Calculated properties

1. LiNbO3-type LiTaO3, lanthanum substituting for tantalum: DFT (r2SCAN) r_min(La–O), charge state q = +4 2.22 Å, lanthanum displacement from the lattice site in the +4 charge state 0.44 Å, r_min(La–O), charge state q = +2 2.19 Å, lanthanum displacement from the lattice site in the +2 charge state 0.37 Å, r_min(La–O), charge state q = -1 2.22 Å, lanthanum displacement from the lattice site in the -1 charge state 0.25 Å